Computed values

antiparallel bilayer of MgCl2 on GaS with its upper layer shifted 5/12 of the cell's long diagonal from AbbA AcB stacking, notation read upward, anions as capital letters, coherently strained to a shared lattice, AbbA-BaC at 1/3 / r²SCAN+rVV10 (remark: not checked against measurements) / stacking energy relative to AbbA BaC: 6.15 meV per unit cell / vertical distance between the nearest atomic planes of adjacent layers: 3.241 Å / potential step ΔV (upper minus lower vacuum): 82.3 mV